DFT results

## PdCu2Sn2 in P-6m2
r2SCAN results
density of states within about 0.4 eV of the Fermi level: 0.293 states/eV per atom

## trigonal Zr3Ir2RhAl3 in P31m, neutral interstitial carbon (C_i), 27-atom simulation cell
LDA results
density of states within about 0.4 eV of the Fermi level: 0.555 states/eV per atom

## Heusler Co2FeSi, zinc-for-iron substitution (Zn_Fe), site fraction 1/8
r2SCAN results
density of states within about 0.4 eV of the Fermi level: 0.188 states/eV per atom
spin polarisation near the Fermi level: 57.72 %
net spin moment of the cell: 42 μB
largest spin moment on one atom: 3.080 μB

## La2SbTe3 in P4/nmm, P substituting for Te (site 1 of 3), 16.7% P
HSE06 results
density of states within about 0.4 eV of the Fermi level: 0.141 states/eV per atom

## monoclinic La5YIn6 in C2/m
r2SCAN+SOC results
density of states within about 0.4 eV of the Fermi level: 0.621 states/eV per atom

## monoclinic CoNi3B4 in Cm
PBEsol results
density of states within about 0.4 eV of the Fermi level: 0.384 states/eV per atom
energy of mixing from NiB and CoB in the Cmcm structure: -2.185 meV/atom

## monoclinic ScCu2O4 in C2/c, lanthanum-for-scandium substitution (La_Sc), site fraction 1/4
HSE06 results
density of states within about 0.4 eV of the Fermi level: 0.000 states/eV per atom
net spin moment of the cell: 4 μB
largest spin moment on one atom: 0.706 μB

## Y2Au in Pnma
r2SCAN+SOC results
density of states within about 0.4 eV of the Fermi level: 0.760 states/eV per atom

## rhombohedral Ti2IrCo in R-3m
LDA results
density of states within about 0.4 eV of the Fermi level: 1.017 states/eV per atom
largest spin moment on one atom: 0.921 μB

## Hf2CSb in R-3m, P substituting for C, 1 in 7
r2SCAN+SOC results
density of states within about 0.4 eV of the Fermi level: 0.478 states/eV per atom

## tetragonal SrMg4Y3 in P4/mmm, cadmium-for-magnesium substitution (Cd_Mg), site fraction 1/16
r2SCAN results
density of states within about 0.4 eV of the Fermi level: 0.910 states/eV per atom

## fluorite-type PtSn2 in Fm-3m, niobium-for-tin substitution (Nb_Sn), site fraction 1/16
optB88-vdW results
density of states within about 0.4 eV of the Fermi level: 0.435 states/eV per atom

## monoclinic Co3Ni5 in P2/m, neutral interstitial carbon (C_i), 32-atom simulation cell
HSE12 results
remark: doubtful: the cells may be in different spin or electronic states, so their differences needn't come from the stated change
density of states within about 0.4 eV of the Fermi level: 0.215 states/eV per atom
spin polarisation near the Fermi level: -5.81 %
net spin moment of the cell: 39.24 μB
largest spin moment on one atom: 2.260 μB

## trigonal Ta5W2CN6 in P3m1, niobium-for-tantalum substitution (Nb_Ta) (site 3 of 5), 20% Nb-doped
LDA results
density of states within about 0.4 eV of the Fermi level: 0.311 states/eV per atom

## cubic NbCr in Pm-3m, neutral antisite chromium on the niobium sublattice (Cr_Nb), 32-atom simulation cell
PBEsol results
density of states within about 0.4 eV of the Fermi level: 0.966 states/eV per atom

## V2WSi6 in C222
HSE03 results
density of states within about 0.4 eV of the Fermi level: 0.313 states/eV per atom

## alpha-diplatinum silicide, lead-for-silicon substitution (Pb_Si), site fraction 1/8
LDA results
density of states within about 0.4 eV of the Fermi level: 0.275 states/eV per atom

## metallic silver, lead at a substitutional site (Pb_Ag), site fraction 1/27
HSE06 results
remark: doubtful
density of states within about 0.4 eV of the Fermi level: 0.245 states/eV per atom

## HfTa5W6 in C2/m, neutral W vacancy (14-fold site), 24-atom cell
mBEEF results
density of states within about 0.4 eV of the Fermi level: 0.951 states/eV per atom

## orthorhombic Mo3WSi4Ge4 in Immm
PBEsol results
density of states within about 0.4 eV of the Fermi level: 0.185 states/eV per atom
energy of mixing from MoSiGe and WSiGe in the Cmmm structure: 0.344 meV/atom

## Au₂AgAlTe₄ in I-42m, neutral antisite Au on the Te sublattice, simulation box of 32 atoms
MS-B86bl results
density of states within about 0.4 eV of the Fermi level: 0.511 states/eV per atom

## Ba3Au4 in R-3, Pt substituting for Au (site 1 of 3), 1 in 16
r2SCAN+SOC results
density of states within about 0.4 eV of the Fermi level: 0.511 states/eV per atom

## Ta4InC2P in P-6m2, neutral Ta vacancy (site 2 of 2), 32-atom cell
PBEsol results
density of states within about 0.4 eV of the Fermi level: 0.341 states/eV per atom

## tetragonal Mg3Si2 in P4/mbm
PBEsol results
density of states within about 0.4 eV of the Fermi level: 0.288 states/eV per atom

## tetragonal Au6Ag in P4/mmm, nickel-for-silver substitution (Ni_Ag), site fraction 1/4
LDA results
density of states within about 0.4 eV of the Fermi level: 0.318 states/eV per atom

## orthorhombic Y6Rh5Ga in Immm
r2SCAN+rVV10 results
density of states within about 0.4 eV of the Fermi level: 0.516 states/eV per atom

## tetragonal MgAuSb in I-4m2, -2% biaxial strain in the (001) plane
TASK results
density of states within about 0.4 eV of the Fermi level: 0.075 states/eV per atom

## hexagonal SrGaSi in P-6m2, nickel-for-gallium substitution (Ni_Ga), site fraction 1/8
r2SCAN results
density of states within about 0.4 eV of the Fermi level: 0.343 states/eV per atom

## orthorhombic Y2AgNi3Ge4 in C222
r2SCAN results
density of states within about 0.4 eV of the Fermi level: 0.438 states/eV per atom

## Ge5Si2C in Pm, Al substituting for Ge (site 4 of 5), 2.5% Al
GFN1-xTB (tight binding) results
density of states within about 0.4 eV of the Fermi level: 0.297 states/eV per atom

## tetragonal LaRuGe3 in I4mm, arsenic-for-germanium substitution (As_Ge) (5-fold site), site fraction 1/15
r2SCAN+rVV10 results
density of states within about 0.4 eV of the Fermi level: 0.371 states/eV per atom

## trigonal Ti3Mn8Ga in P3m1, magnesium-for-titanium substitution (Mg_Ti) (next to 12 Mn and 4 Ti), site fraction 1/9
r2SCAN results
density of states within about 0.4 eV of the Fermi level: 1.011 states/eV per atom